Simulation summary

r²SCAN gives PdK2As2 (Cmcm) an E_f of -0.46 eV atom⁻¹. r2SCAN+U predicts that CoK2O3 (Cmcm) has an E_f of -1.40 eV atom⁻¹.